Simulation summary

- ordered GaP0.75As0.25 in I-42m: HSE06 theoretical largest energy gap near the Fermi level 2.093 eV, theoretical ε(lowest unoccupied) − ε(highest occupied) 2.093 eV; vs experiment: GaP0.75As0.25 (alloy, F-43m): band gap 2.12 eV (300 K, indirect, single-crystal epitaxial film, optical measurement)